molybdenum chromium carbide (MoCrC) (space group P2₁/c, #14) by PBEsol → volume 10.9 Å³/atom
barium vanadium oxide (Ba₃V₄O₁₃) (space group C2/c, #15), W_V center by the study of a defect in HSE06 (with r²SCAN's lattice and size correction) → E_C − E_D (HSE06) 1.42 eV, deepest defect level from the nearest band edge (HSE06) 1.42 eV
Zn₂AlO₂N (space group Cmc2₁, #36) by TASK → theoretical E_g,dir^TASK − E_g,fund^TASK 0.00 eV
HgCd₂SeS₂ (space group Imm2, #44) by r²SCAN+rVV10 → net magnetization 0.00 μ_B/atom
GaBP2 (space group I-42d), (211) surface by r2SCAN → specific surface energy 1.38 J m-2
BaAu₂ intermetallic (space group P6/mmm, #191) by r2SCAN → formation energy per atom -0.82 eV per atom
Fe₂Co₁₃ intermetallic (space group P-1, #2), V_Co⁰ center, under cobalt-rich conditions by r2SCAN → E_form 1.71 eV
titanium silicide (Ti₂Si₃) (space group Fmmm, #69) by r2SCAN → crystal density 4.08 g cm⁻³, ΔE vs. competing phases 98 meV atom⁻¹, cohesive energy 5.22 eV per atom, density of states at the Fermi level 0.21 per eV per atom
CaPt5As (space group R-3) by r2SCAN → formation energy per atom -0.60 eV per atom
barium chromium sulfide (Ba₃Cr₂S₆) (space group R-3c, #167) by HSE06 → theoretical smallest direct gap 2.16 eV, crystal density 4.51 g cm⁻³, ΔE vs. competing phases 40 meV atom⁻¹
BeHgGe₂As₄ (space group I-4, #82) by the study of doping limits (r²SCAN, against HSE06's band edges) → n-type dopability limit below the conduction-band minimum (CBM) 0.091 eV, VBM-referenced Fermi energy at the hole-doping limit -0.01 eV
Y₆TeO₁₂ (space group R-3, #148) by derived from HSE06, and from the study of self-trapping (r²SCAN, with the carrier's self-interaction removed), with any spin-orbit correction → theoretical bandgap with any SOC correction, minus the depth of the hole polaron level 2.72 eV
lithium zirconium oxide (Li₂ZrO₃) (space group C2/c, #15), (13-3)-oriented surface by r²SCAN+rVV10 → specific surface energy 1.10 J m-2
Mg₃₂C₁₅Sb (space group Im-3m, #229) by r²SCANh → volume 13.9 Å³/atom
stannite Cu₂ZnSiTe₄ (space group I-42m, #121) by r²SCAN+rVV10 → elongation of the crystal's equilibrium form 1, Wulff shape flatness 1.07, Wulff area fraction of the main facet family 41 %, area-weighted mean surface energy from the Wulff construction 0.548 J m-2, E_form (5 nm NP) -0.093 eV per atom, sphericity of the equilibrium crystal shape 0.95
inverse trirutile Mn₂TeO₆ (space group P4₂/mnm, #136) by r²SCAN+rVV10 → maximum atomic magnetic moment μ_max 3.31 Bohr magnetons, μ_0M_s 0.00 T, FM stabilisation energy against the most favourable competing order -36 meV per magnetic atom
La₃AcO₄Cl₄ (space group Pmm2, #25) by r²SCAN+rVV10 → crystal density 5.93 g cm⁻³, ΔE vs. competing phases 3 meV atom⁻¹, cohesive energy 6.35 eV per atom
Ta₅Mo₄Mn intermetallic (space group C2/m, #12) by r2SCAN → crystal density 13.60 g cm⁻³, ΔE vs. competing phases 29 meV atom⁻¹, cohesive energy 6.71 eV per atom, density of states at the Fermi level 0.54 per eV per atom
Bi₃(TeO₆)(BO₃) (space group P6₃, #173) by HSE06 → theoretical E_gap 4.03 eV
Ti5Zn2Al (space group I4/mmm) by r2SCAN → volume 16.1 Å³/atom
pretulite (ScPO₄), Coᵢ center by the study of a defect (r²SCAN, against HSE06's band edges) → defect formation energy for a midgap Fermi level, minimized over the allowed atomic chemical potentials 2.97 eV, interstitial formation energy at mid-gap (elemental reference) 2.97 eV
zinc molybdenum oxide (ZnMo₂O₄) (space group Fd-3m, #227) by r²SCAN+U → bulk modulus K 170 GPa
thallium strontium copper oxide (TlSr₈Cu₁₅O₁₆) (space group C2/m, #12) by HSEsol → volume 14.6 Å³/atom
CaAg₂Bi₂ intermetallic (space group P4/nmm, #129), (102)-oriented surface by r²SCAN+rVV10 → specific surface energy 0.55 J m-2
cerium manganese germanide (Ce₃Mn₄Ge₄) (space group Immm, #71) by r2SCAN → theoretical E_gap 0.00 eV
α-rhombohedral B, (02-21)-oriented surface by band alignment in G0W0 (on r²SCAN's bands) (remark: about 0.4 eV less on a face of like energy) → quasiparticle ionisation energy (IE) from G_0W_0 5.89 eV, G0W0 electron affinity of the most stable surface 3.79 eV
Sr2SmNbO6 (space group P21/c) by r2SCAN → bulk modulus K 143 GPa
CuGeAsTe (space group Pca2₁, #29) by r²SCAN+rVV10 → volume 24.0 Å³/atom
Au₂Sn₃ intermetallic (space group Pnma, #62) by r²SCAN+rVV10 → formation energy per atom -0.12 eV per atom
S₄N₂ (space group P4₂nm, #102) by r²SCAN+rVV10 → theoretical E_gap 1.47 eV
palladium tin phosphide (Pd₅SnP) (space group P4/mmm, #123), (112)-oriented surface by RPA, on RPBE's structures → ΔE_ads of OH at the RPA level 0.33 eV
rubidium aluminum oxide (RbAlO₂) (space group Fd-3m, #227) by r²SCAN+rVV10 → theoretical smallest direct gap 4.23 eV